Simulation summary

Within rev-vdW-DF2, V3Se2Te4 (P3m1) (spins ferromagnetic) is found to have a density of states N(E) averaged over approximately E$_F$ ± 0.2 eV of 0.612 states/eV per atom, a spin polarization around the Fermi energy of -14.45 % and a max. atomic spin moment m$_s$ of 0.876 μB. Within vdW-DF-C09, Pb$_4$Cd$_2$I$_{11}$Br (No. 6) is found to have a computed E$_{gap}$ of 1.82 eV. Ni$_4$Ca$_7$Sr (No. 1) ((100) in-plane biaxial strain of +4.5%) was studied in DFT-HSE06, where its computed E$_{gap}$ equals 0.00 eV. Cd$_2$CuV (No. 123) was studied in DFT (LDA), where its magnetic moment per atom equals 0.00 μB per atom.